Compound	Symmetry	Theory	Remark	Mean electron mass [electron masses]	measured
NaHg2GaS4	Ama2	BEEF-vdW	-	0.10	-
SrCr2O5	P21/m	HISS	-	3.44	-
ordered Hf0.5Zr1.5SiC3	P3m1	rMS-RPBEl	doubtful	0.62	-
Ag2S (silver sulfide)	Cmcm	PBEsol+D3(BJ)	-	0.30	Ag2S (β): electron mass = 0.23 m_e